First-principles data

Crystal, Symmetry, Method, Energy difference between the n-type and p-type doping limits [eV]
Sm4Cd2PdPtO12, "P-1, No. 2", "derived from HSE06, and from the study of doping limits (r2SCAN, against HSE06's band edges)", 0.88
LiMg14GaS16, "I4/mmm, No. 139", "derived from HSE06, and from the study of doping limits (r2SCAN, against HSE06's band edges)", 0.47
Ag2ZnO2, "P4_12_12, No. 92", "derived from HSE06, and from the study of doping limits (r2SCAN, against HSE06's band edges)", 1.96
LiZn2InTe4, "I-42m, No. 121", "derived from HSE06, and from the study of doping limits (r2SCAN+rVV10, against HSE06's band edges)", 0.89
Tl10Sr12O17, "C2/m, No. 12", "derived from HSE06, and from the study of doping limits (r2SCAN+rVV10, against HSE06's band edges)", 1.40
Li2MgSiTe3Se, Pc, "derived from HSE06, and from the study of doping limits (r2SCAN, against HSE06's band edges)", 0.75
olivine-type Mg2GeSe4, -, "derived from HSE06, and from the study of doping limits (r2SCAN, against HSE06's band edges)", 1.94
Li3Ga4SbTe6, "R3, No. 146", "derived from HSE06, and from the study of doping limits (r2SCAN, against HSE06's band edges)", 1.12
Y2ZnSe4 spinel, -, "derived from HSE06, and from the study of doping limits (r2SCAN+rVV10, against HSE06's band edges)", 1.80
ZnGa2Se2S2, "C2, No. 5", "derived from HSE06, and from the study of doping limits (r2SCAN+rVV10, against HSE06's band edges)", 0.89
Li4CdGe2Te3Se4, "C2, No. 5", "derived from HSE06, and from the study of doping limits (r2SCAN+rVV10, against HSE06's band edges)", 0.65
Tl2ZrO3, "Pnma, No. 62", "derived from HSE06, and from the study of doping limits (r2SCAN, against HSE06's band edges)", 1.64
AlSi29C29N, "Cm, No. 8", "derived from HSE06, and from the study of doping limits (r2SCAN, against HSE06's band edges)", 1.62
MgGa3SnP5, "P1, No. 1", "derived from HSE06, and from the study of doping limits (r2SCAN, against HSE06's band edges)", 0.59
Zn4PS2Br, "Pmn2_1, No. 31", "derived from HSE06, and from the study of doping limits (r2SCAN, against HSE06's band edges)", 0.63
LiCuZn4Al2O8, "Pm, No. 6", "derived from HSE06, and from the study of doping limits (r2SCAN, against HSE06's band edges)", 0.01